Crystal	Symmetry	System	Method	Remark	Result
Pt2Te3	R-3m, No. 166	Sn dopant on a Pt site (next to 6 Te), substituted fraction x = 1/16	N12	-	average DOS within approximately ±0.4 eV of the Fermi level 0.370 states/eV per atom
Pd6NiCu	P4/mmm, No. 123	Al dopant on a Ni site, substituted fraction x = 1/4	SOGGA11	-	average DOS within approximately ±0.4 eV of the Fermi level 1.332 states/eV per atom; spin polarization ratio near the Fermi energy -15.60 %; net μ_spin per cell 2.792 μ_B; highest spin magnetic moment among all atomic sites 0.624 μ_B
Au3Cu5	Cmmm	Zn substituting for Cu (site 1 of 3), 1 in 20	r2SCAN meta-GGA	-	average DOS within approximately ±0.4 eV of the Fermi level 0.269 states/eV per atom
Sc2Mn2CSi2	I4/mmm, No. 139	neutral C-on-Si antisite, supercell size: 35 atoms	r²SCAN+rVV10	-	average DOS within approximately ±0.4 eV of the Fermi level 0.620 states/eV per atom; spin polarization ratio near the Fermi energy 3.69 %; net μ_spin per cell 16.49 μ_B; highest spin magnetic moment among all atomic sites 2.572 μ_B
Fe15Si	Pm-3m, No. 221	neutral Fe monovacancy (site 1 of 4), supercell size: 32 atoms	DFT (PBEsol)	-	average DOS within approximately ±0.4 eV of the Fermi level 0.916 states/eV per atom; spin polarization ratio near the Fermi energy 13.20 %; net μ_spin per cell 61.2 μ_B; highest spin magnetic moment among all atomic sites 2.355 μ_B
MgNbPd6	P4/mmm, No. 123	-	HISS	-	average DOS within approximately ±0.4 eV of the Fermi level 0.203 states/eV per atom
HfRhGe	P31m, No. 157	neutral Ge-on-Hf antisite, supercell size: 27 atoms	DFT (PBEsol)	-	average DOS within approximately ±0.4 eV of the Fermi level 0.522 states/eV per atom
TaMo2Se4S2	Cm, No. 8	-	vdW-DF2	-	average DOS within approximately ±0.4 eV of the Fermi level 0.385 states/eV per atom
La3Ga4Cl	I4/mcm, No. 140	-	AM05	-	average DOS within approximately ±0.4 eV of the Fermi level 0.416 states/eV per atom
Mn2CoO6	-	free-standing 2D crystal	r2SCAN meta-GGA	not the ground state	average DOS within approximately ±0.4 eV of the Fermi level 0.076 states/eV per atom; spin polarization ratio near the Fermi energy -35.36 %; highest spin magnetic moment among all atomic sites 2.691 μ_B
CrNiGe	Cmcm	neutral Ni-on-Cr antisite, 24-atom cell	r2SCAN meta-GGA	doubtful	average DOS within approximately ±0.4 eV of the Fermi level 0.443 states/eV per atom; spin polarization ratio near the Fermi energy -4.80 %; net μ_spin per cell 4.532 μ_B; highest spin magnetic moment among all atomic sites 3.258 μ_B
Hf8C3N3S2	P-3m1, No. 164	-	HISS	-	average DOS within approximately ±0.4 eV of the Fermi level 0.240 states/eV per atom